{"formula": "monoclinic AlGa₃N₄(010) [wurtzite (11-20)] with a eulytite-type Bi₄Ge₃O₁₂(100) overlayer", "xc": "r2SCAN+rVV10 with HSE06 band edges", "valence offset (film less substrate) [eV]": -0.82}
{"formula": "La₀.₈Ba₀.₂O₁.₄ on SiGe", "xc": "DFT (r2SCAN)", "remark": "a learned potential made the glass; this method failed its lab check", "insulator density [g/cm³]": 5.577, "insulator's optical permittivity": 3.886}
{"formula": "film of Eu on c-BN(110)", "xc": "DFT (r2SCAN)", "interface energy [J/m²]": 2.30}
{"formula": "Al0.1875Ga0.8125As0.9375Sb0.0625/GaAs on GaAs(110)", "xc": "HSE06 with spin–orbit coupling", "electron barrier from the first layer into the second [eV]": -0.119, "hole barrier from the first layer into the second [eV]": 0.013, "calculated first layer's gap [eV]": 1.410, "calculated second layer's gap [eV]": 1.304}